DFT results

Calculations on the reaction Si-CH3 + HF → Si-F + CH4 of one molecule with one Si-CH3 bond in hydrogenated amorphous SiCN with 39 atomic percent hydrogen (simulated as Si$_{36}$N$_{22}$C$_{28}$H$_{54}$) (one bond picked for low TS energy, initial length 1.87 Å, attacked Si coordination: 2 N + 2 C, leaving C coordination: 3 H + 1 Si (110°, 111°, 113° to the bond), values at the TS) with r²SCAN+rVV10 (remark: the glass is a bond-switching model; other bonds change too) yield a ν$_{imag}$ (rest of the glass frozen) of 389 cm^-1, a distance between the attacked Si and the leaving C of 2.12 angstrom, a distance of the molecule's fluorine atom from the attacked silicon atom of 2.75 angstrom, a d(F_molecule–H_transferred) of 1.32 angstrom and a distance between the leaving C and the transferred H of 1.25 angstrom.
Calculations on the reaction Si-O + H2O → Si-OH + H-O of one molecule with one Si-O bond in amorphous SiO2 of low density (at one 1.63 Å bond picked for a low transition state and for a low product, with the attacked Si bonded to 4 O, and the leaving O to 2 Si at an angle of 160° to the bond, at the transition state) with r²SCAN+rVV10 (remark: the glass is a bond-switching model) yield a ν$_{imag}$ (rest of the glass frozen) of 582 cm^-1, a distance between the attacked Si and the leaving O of 2.05 angstrom, a distance of the molecule's oxygen atom from the attacked silicon atom of 1.76 angstrom, a d(O_molecule–H_transferred) of 1.17 angstrom and a distance between the leaving O and the transferred H of 1.23 angstrom.
Calculations on the reaction Si-H + HF → Si-F + H2 of one molecule with one Si-H bond in hydrogenated amorphous silicon carbide (SiC:H) with 42% H (modelled as Si40C44H60) (at one 1.49 Å bond picked for a low transition state, with the attacked Si bonded to H at 1.49, C at 1.86, C at 1.90 and C at 1.92 Å, and the leaving H to 1 Si, at the transition state) with r²SCAN+rVV10 (remark: the glass is a bond-switching model) yield a ν$_{imag}$ (rest of the glass frozen) of 721 cm^-1, a distance between the attacked Si and the leaving H of 1.72 angstrom, a distance of the molecule's fluorine atom from the attacked silicon atom of 2.11 angstrom, a d(F_molecule–H_transferred) of 1.30 angstrom and a H–H distance between the leaving and transferred atoms of 0.90 angstrom.
Calculations on the reaction Si-O + H2O → Si-OH + H-O of one molecule with one Si-O bond in glassy phosphosilicate network of composition Si$_{32}$P$_4$O$_{74}$ with 0.125 P atoms per Si (TS for attack on Si with 4 O ligands, at one bond of length 1.62 Å selected for a low transition state, leaving O attached to 2 Si at 132° relative to the bond) with r²SCAN+rVV10 (remark: the glass is a bond-switching model) yield a ν$_{imag}$ (rest of the glass frozen) of 1048 cm^-1, a distance between the attacked Si and the leaving O of 1.91 angstrom, a distance of the molecule's oxygen atom from the attacked silicon atom of 1.74 angstrom, a d(O_molecule–H_transferred) of 1.19 angstrom and a distance between the leaving O and the transferred H of 1.25 angstrom.
With r²SCAN+rVV10, we obtain for the reaction Si-O + HF → Si-F + H-O of one molecule with one Si-O bond in porous organosilicate glass (SiCOH) with two methyl groups to three Si (modelled as Si27C18O45H54) (at one 1.62 Å bond picked as typical, with the attacked Si bonded to 3 O and 1 C, and the leaving O to 2 Si at an angle of 141° to the bond, at the transition state) (remark: the glass is a bond-switching model) a ν$_{imag}$ (rest of the glass frozen) of 261 cm^-1, a distance between the attacked Si and the leaving O of 1.80 angstrom, a distance of the molecule's fluorine atom from the attacked silicon atom of 1.95 angstrom, a d(F_molecule–H_transferred) of 1.30 angstrom and a distance between the leaving O and the transferred H of 1.09 angstrom.
Calculations on the reaction Si-N + HF → Si-F + H-N of one molecule with one Si-N bond in Si$_{40}$O$_{40}$N$_{18}$C$_{10}$H$_{14}$ model of amorphous SiOCN with 11 at.% hydrogen (at one 1.75 Å bond picked for a low product, with the attacked Si bonded to 2 O and 2 N, and the leaving N to 3 Si at angles of 125° and 126° to the bond, at the transition state) with r²SCAN+rVV10 (remark: the glass is a bond-switching model) yield a ν$_{imag}$ (rest of the glass frozen) of 226 cm^-1, a distance between the attacked Si and the leaving N of 1.89 angstrom, a distance of the molecule's fluorine atom from the attacked silicon atom of 2.16 angstrom, a d(F_molecule–H_transferred) of 1.37 angstrom and a distance between the leaving N and the transferred H of 1.13 angstrom.
With r²SCAN+rVV10, we obtain for the reaction Si-H + HF → Si-F + H2 of one molecule with one Si-H bond in silicon-rich amorphous SiN:H network in which H makes up 13% of the atoms (Si$_{52}$N$_{56}$H$_{16}$ cell) (at one 1.47 Å bond picked as typical, with the attacked Si bonded to 1 H and 3 N, and the leaving H to 1 Si, at the transition state) (remark: the glass is a bond-switching model) a ν$_{imag}$ (rest of the glass frozen) of 750 cm^-1, a distance between the attacked Si and the leaving H of 1.65 angstrom, a distance of the molecule's fluorine atom from the attacked silicon atom of 2.07 angstrom, a d(F_molecule–H_transferred) of 1.18 angstrom and a H–H distance between the leaving and transferred atoms of 0.99 angstrom.
Calculations on the reaction Si-O + HF → Si-F + H-O of one molecule with one Si-O bond in amorphous Si4O5N2 (at one 1.64 Å bond picked for a low transition state, with the attacked Si bonded to 3 O and 1 N, and the leaving O to 2 Si at an angle of 94° to the bond, at the transition state) with r²SCAN+rVV10 (remark: a learned potential made the glass) yield a ν$_{imag}$ (rest of the glass frozen) of 625 cm^-1, a distance between the attacked Si and the leaving O of 1.75 angstrom, a distance of the molecule's fluorine atom from the attacked silicon atom of 2.06 angstrom, a d(F_molecule–H_transferred) of 1.18 angstrom and a distance between the leaving O and the transferred H of 1.19 angstrom.
With r²SCAN+rVV10, we obtain for the reaction Si-CH3 + H2O → Si-OH + CH4 of one molecule with one Si-CH3 bond in organosilicate glass (SiCOH) with CH3/Si = 1/3 (Si$_{30}$C$_{10}$O$_{55}$H$_{30}$ model) (at one 1.83 Å bond picked as typical, with the attacked Si bonded to O at 1.61, O at 1.63, O at 1.65 and C at 1.83 Å, and the leaving C to 3 H and 1 Si at angles of 110°, 111° and 112° to the bond, at the transition state) (remark: the glass is a bond-switching model) a ν$_{imag}$ (rest of the glass frozen) of 981 cm^-1, a distance between the attacked Si and the leaving C of 2.13 angstrom, a distance of the molecule's oxygen atom from the attacked silicon atom of 1.85 angstrom, a d(O_molecule–H_transferred) of 1.29 angstrom and a distance between the leaving C and the transferred H of 1.31 angstrom.
With r²SCAN+rVV10, we obtain for the reaction Si-O + H2 → Si-H + H-O of one molecule with one Si-O bond in SiCO glass without hydrogen (carbon content 9 at.%, represented by Si$_{42}$C$_{10}$O$_{64}$) (one 1.63 Å bond taken as typical, in a 134° Si–O–Si linkage with 4 O on the attacked Si and 2 Si on the leaving-group O, on reaching the transition state) (remark: the glass is a bond-switching model) a ν$_{imag}$ (rest of the glass frozen) of 1020 cm^-1, a distance between the attacked Si and the leaving O of 1.80 angstrom, an interatomic distance from the attacked Si center to the attacking H of the reacting molecule of 1.70 angstrom, an attacking hydrogen–transferred hydrogen separation of 1.21 angstrom and a distance between the leaving O and the transferred H of 1.09 angstrom.
With r²SCAN+rVV10, we obtain for the reaction B-O + H2 → B-H + H-O of one molecule with one B-O bond in BPSG oxide with atomic ratios B/Si = 3/14 and P/Si = 2/14 (simulation cell Si$_{28}$B$_6$P$_4$O$_{75}$) (at the saddle point for cleavage of one representative 1.35 Å bond between the attacked B, bound to 3 O, and the leaving O, bridging 1 B and 1 Si at 142°) (remark: the glass is a bond-switching model) a ν$_{imag}$ (rest of the glass frozen) of 1269 cm^-1, a distance between the attacked B and the leaving O of 1.59 angstrom, an interatomic distance from the attacked B center to the attacking H of the reacting molecule of 1.35 angstrom, an attacking hydrogen–transferred hydrogen separation of 1.06 angstrom and a distance between the leaving O and the transferred H of 1.22 angstrom.
Calculations on the reaction Si-F + H2 → Si-H + HF of one molecule with one Si-F bond in fluorosilicate glass (SiOF) with 7 atomic percent fluorine (model composition Si$_{36}$F$_8$O$_{68}$) (at one 1.59 Å bond picked as typical, with the attacked Si bonded to 1 F and 3 O, and the leaving F to 1 Si, at the transition state) with r²SCAN+rVV10 (remark: the glass is a bond-switching model) yield a ν$_{imag}$ (rest of the glass frozen) of 833 cm^-1, a distance between the attacked Si and the leaving F of 1.99 angstrom, an interatomic distance from the attacked Si center to the attacking H of the reacting molecule of 1.67 angstrom, an attacking hydrogen–transferred hydrogen separation of 0.97 angstrom and a distance between the leaving F and the transferred H of 1.21 angstrom.
Calculations on the reaction Si-N + H2O → Si-OH + H-N of one molecule with one Si-N bond in amorphous SiBCN with 8% H (modelled as Si28B24N54C8H10) (at one 1.72 Å bond picked as typical, with the attacked Si bonded to 3 N and 1 C, and the leaving N to 1 B and 2 Si at angles of 108° and 117° to the bond, at the transition state) with r²SCAN+rVV10 (remark: the glass is a bond-switching model; other bonds change too; the attacked bond doesn't fully break) yield a ν$_{imag}$ (rest of the glass frozen) of 1337 cm^-1, a distance between the attacked Si and the leaving N of 1.80 angstrom, a distance of the molecule's oxygen atom from the attacked silicon atom of 2.41 angstrom, a d(O_molecule–H_transferred) of 1.30 angstrom and a distance between the leaving N and the transferred H of 1.30 angstrom.
Calculations on the reaction Si-O + H2O → Si-OH + H-O of one molecule with one Si-O bond in Si$_{22}$C$_{22}$O$_{33}$H$_{66}$ model of organosilicate glass (SiCOH) with a methyl-to-silicon ratio of 1 (at one 1.65 Å bond picked for a low transition state and for a low product, with the attacked Si bonded to 3 O and 1 C, and the leaving O to 2 Si at an angle of 128° to the bond, at the transition state) with r²SCAN+rVV10 (remark: the glass is a bond-switching model) yield a ν$_{imag}$ (rest of the glass frozen) of 705 cm^-1, a distance between the attacked Si and the leaving O of 2.08 angstrom, a distance of the molecule's oxygen atom from the attacked silicon atom of 1.79 angstrom, a d(O_molecule–H_transferred) of 1.12 angstrom and a distance between the leaving O and the transferred H of 1.29 angstrom.
With r²SCAN+rVV10, we obtain for the reaction Si-C + HF → Si-F + H-C of one molecule with one Si-C bond in hydrogenated amorphous SiCN with 21 atomic percent hydrogen (simulated as Si$_{46}$N$_{32}$C$_{26}$H$_{28}$) (at the saddle point for one representative bond, initial d(Si–C) = 1.91 Å, attacked Si bound to 2 N + 2 C, leaving C to 1 H + 3 Si, initial angles to the bond at C = 97°, 112°, 127°) (remark: the glass is a bond-switching model) a ν$_{imag}$ (rest of the glass frozen) of 268 cm^-1, a distance between the attacked Si and the leaving C of 2.14 angstrom, a distance of the molecule's fluorine atom from the attacked silicon atom of 2.05 angstrom, a d(F_molecule–H_transferred) of 1.36 angstrom and a distance between the leaving C and the transferred H of 1.17 angstrom.
With r²SCAN+rVV10, we obtain for the reaction Si-C + HF → Si-F + H-C of one molecule with one Si-C bond in hybrid organosilica glass (SiCOH) with CH$_2$ substituted for one in four bridging oxygens (simulation cell Si$_{32}$C$_{16}$O$_{48}$H$_{32}$) (one bond picked for low TS energy, initial length 1.86 Å, attacked Si coordination: 2 O + 2 C, leaving C coordination: 2 H + 2 Si (105°, 106°, 126° to the bond), values at the TS) (remark: the glass is a bond-switching model) a ν$_{imag}$ (rest of the glass frozen) of 191 cm^-1, a distance between the attacked Si and the leaving C of 2.06 angstrom, a distance of the molecule's fluorine atom from the attacked silicon atom of 2.11 angstrom, a d(F_molecule–H_transferred) of 1.43 angstrom and a distance between the leaving C and the transferred H of 1.19 angstrom.